{"formula": "trigonal SnSeTe", "sg": "P3m1", "xc": "optB88-vdW", "ΔE_f [eV/atom]": -0.2}
{"formula": "orthorhombic HfZr2TiO8", "sg": "Amm2", "xc": "PBE", "ΔE_f [eV/atom]": -3.3}
{"formula": "tetragonal Pb4TiRuTa2O12", "sg": "I4/mmm", "xc": "optB86b-vdW", "remark": "doubtful: it includes the strain energy of another functional's geometry", "ΔE_f [eV/atom]": -2.2}
{"formula": "orthorhombic Ca2TiSnO6", "sg": "Amm2", "xc": "PBE", "ΔE_f [eV/atom]": -2.6}
{"formula": "monoclinic Co3Pd", "sg": "C2/m", "xc": "optB88-vdW", "remark": "doubtful: it includes the strain energy of another functional's geometry", "ΔE_f [eV/atom]": 0.1}
{"formula": "cubic Ca3Ni4Ga4", "sg": "I-43m", "xc": "PBE", "ΔE_f [eV/atom]": -0.5}
{"formula": "cubic Lu3ZrS4", "sg": "Pm-3m", "xc": "PBEsol", "ΔE_f [eV/atom]": -1.8}
{"formula": "LaBi3O8", "sg": "Cm", "xc": "TPSS", "remark": "doubtful: it includes the strain energy of another functional's geometry", "ΔE_f [eV/atom]": -1.5}